Computed values

Ca<sub>4</sub>Bi<sub>2</sub>AsPO<sub>12</sub> (space group Cm, No. 8); DFT-LDA (remark: doubtful: it includes the strain energy of another functional's geometry); Ca<sub>2</sub>BiAsO<sub>6</sub>–Ca<sub>2</sub>BiPO<sub>6</sub> mixing energy (Cmc21 endmembers as reference) 1.253 meV per atom